- zinc-blende Si₀.₅Ge₀.₅ (F4̄3m), Ge-site vacancy neighboring substitutional Sb on the Si site (V_Ge–Sb_Si), compositionally ordered alloy: HSE06 (remark: Sb_Si–v_Ge(0) can rearrange into a lower defect; Sb_Si–v_Ge(-1) can rearrange into a lower defect; Sb_Si–v_Ge can rearrange into a lower defect) (0/1-) CTL above the VBM 0.31 eV, (0/1-) CTL below the CBM 0.79 eV
- scandium orthotantalate (Pnc2), Sc interstitial (Scᵢ): r²SCAN with HSE06 band edges (remark: further charges may be stable) (3+/2+) CTL above the VBM 4.28 eV, (3+/2+) CTL below the CBM 0.96 eV, (2+/1+) CTL above the VBM 4.58 eV, (2+/1+) CTL below the CBM 0.66 eV